Within EV93, arsenic incorporated on the oxygen sublattice (site 3 of 3) in RuLaBa₂O₆ (#2) (1 in 18) (remark: not the ground state) is found to have a net spin magnetic moment per cell of 7.997 μB and a largest local magnetic moment (spin contribution) of 1.893 μB. Within DFT-LDA, Ag substituting for Sn in rutile SnO2 (P42/mnm) (1 in 8) (remark: doubtful) is found to have a net spin magnetic moment per cell of 0.500 μB and a largest local magnetic moment (spin contribution) of 0.166 μB. Within r2SCAN meta-GGA, Pb substituting for Ga (site 2 of 3) in ScIn2Ga3N6 (P3m1) (16.7% Pb) (remark: doubtful) is found to have a net spin magnetic moment per cell of 0.019 μB and a largest local magnetic moment (spin contribution) of 0.008 μB. Within optB86b-vdW, Ge substituting for P in Fe2P2O7 (C2/m) (1 in 6) is found to have a net spin magnetic moment per cell of 25 μB and a largest local magnetic moment (spin contribution) of 3.724 μB. In substituting for Cd in MgCdZn4S6 (R3m) (1 in 4) was studied in EV93 (remark: doubtful: the moment doesn't fit the electron count, so bands are partly filled on this k-mesh), where its net spin magnetic moment per cell equals 0.780 μB and its largest local magnetic moment (spin contribution) equals 0.237 μB. Within SOGGA, a neutral missing calcium atom (site 2 of 3) in VCa₅O₆ (#12) (36-atom cell) (remark: not the ground state) is found to have a net spin magnetic moment per cell of 7.001 μB and a largest local magnetic moment (spin contribution) of 2.430 μB. Within HSE06 hybrid DFT, a neutral zirconium self-interstitial in vacancy-ordered double perovskite ZrCs₂Cl₆ (36-atom cell) is found to have a net spin magnetic moment per cell of 2 μB and a largest local magnetic moment (spin contribution) of 1.106 μB. A neutral missing phosphorus atom (site 5 of 7) in Ga₄B₃P₇ (#8) (42-atom cell) was studied in GGA-PBEsol (remark: doubtful: the moment doesn't fit the electron count, so bands are partly filled on this k-mesh), where its net spin magnetic moment per cell equals 0.717 μB and its largest local magnetic moment (spin contribution) equals 0.224 μB. Sn substituting for Bi in CsNaTlBi (R3m) (1 in 8) was studied in r2SCAN+D3(BJ)-ATM (remark: doubtful: the moment doesn't fit the electron count, so bands are partly filled on this k-mesh), where its net spin magnetic moment per cell equals 0.818 μB and its largest local magnetic moment (spin contribution) equals 0.221 μB. Carbon incorporated on the nitrogen sublattice in La₃NTe₃ (#12) (1 in 4) was studied in GGA-PBEsol (remark: doubtful: the moment doesn't fit the electron count, so bands are partly filled on this k-mesh), where its net spin magnetic moment per cell equals 0.833 μB and its largest local magnetic moment (spin contribution) equals 0.203 μB. Within rVV10, chromium incorporated on the manganese sublattice in H₄MnPO₅F (#2) (1 in 4) is found to have a net spin magnetic moment per cell of 19 μB and a largest local magnetic moment (spin contribution) of 4.361 μB. Tantalum incorporated on the bismuth sublattice in rhombohedral FeBiO₃ (#161) (1 in 8) was studied in GGA-PBEsol (remark: doubtful), where its net spin magnetic moment per cell equals 0.498 μB and its largest local magnetic moment (spin contribution) equals 3.497 μB. Within LDA+U, magnesium incorporated on the titanium sublattice in tetragonal TiBaO₃ (#99) (25% Mg) is found to have a net spin magnetic moment per cell of 1.901 μB and a largest local magnetic moment (spin contribution) of 0.182 μB. Within HSE06 hybrid DFT, Sb substituting for Ni in NiO (Fm-3m) (1 in 16) (remark: not the ground state) is found to have a net spin magnetic moment per cell of 29 μB and a largest local magnetic moment (spin contribution) of 1.690 μB. Within DD-r2SCANH, bismuth incorporated on the tellurium sublattice in InCuTe₂ (#122) (1 in 16) (remark: doubtful) is found to have a net spin magnetic moment per cell of 1 μB. Aluminum incorporated on the selenium sublattice in α-BiSeO₃Cl (1 in 4) was studied in GGA-PBEsol (remark: doubtful), where its net spin magnetic moment per cell equals 0.220 μB and its largest local magnetic moment (spin contribution) equals 0.043 μB. Within r2SCAN+D4, zinc incorporated on the gallium sublattice (next to 1 Ga, 1 S and 2 Te) in a sheet of Ga₂TeS (1 in 16) is found to have a net spin magnetic moment per cell of 1 μB and a largest local magnetic moment (spin contribution) of 0.104 μB. Within PBEsol+U, Ba substituting for La (site 2 of 2) in La2YScO6 (R3) (1 in 6) is found to have a net spin magnetic moment per cell of 0.996 μB and a largest local magnetic moment (spin contribution) of 0.166 μB. Within WC, iron incorporated on the lead sublattice in α-PbO₂ (25% Fe) (remark: doubtful: the moment doesn't fit the electron count, so bands are partly filled on this k-mesh) is found to have a net spin magnetic moment per cell of 2.126 μB and a largest local magnetic moment (spin contribution) of 1.747 μB. Vanadium incorporated on the tellurium sublattice in double perovskite MgBa₂TeO₆ (1 in 4) was studied in r2SCAN meta-GGA, where its net spin magnetic moment per cell equals 1 μB and its largest local magnetic moment (spin contribution) equals 0.138 μB. Manganese incorporated on the ruthenium sublattice in half-Heusler RuVSb (1 in 8) was studied in SCAN+rVV10 (remark: doubtful), where its net spin magnetic moment per cell equals 1 μB and its largest local magnetic moment (spin contribution) equals 2.115 μB. Within r2SCAN meta-GGA, germanium incorporated on the tungsten sublattice in D019 Co₃W (#194) (1 in 6) (remark: doubtful) is found to have a net spin magnetic moment per cell of 8.483 μB. A neutral Al-on-Ni antisite in Ni3Al (P63/mmc) (24-atom cell) was studied in HSE12 (remark: doubtful), where its net spin magnetic moment per cell equals 8.178 μB. Within GGA-PBEsol, a neutral missing arsenic atom (site 3 of 4) in AlGa₂As₃ (#146) (48-atom cell) (remark: doubtful) is found to have a net spin magnetic moment per cell of 0.164 μB and a largest local magnetic moment (spin contribution) of 0.012 μB.